DFT (PBEsol) run on Cu3TaS2Te2 (Cmm2), +3% [010] uniaxial strain, lateral dimensions fixed finished: static k value = 8.3
DFT (r2SCAN) run on GeZr2C3 (P3m1) (remark: doubtful) finished: static k value = 20.4
BLYP+U run on Be3HgS3Se (P3m1) (remark: doubtful) finished: static k value = 11.3
DFT (PBEsol) run on RbNaPdC2 (P3m1) (remark: doubtful) finished: static k value = 13.7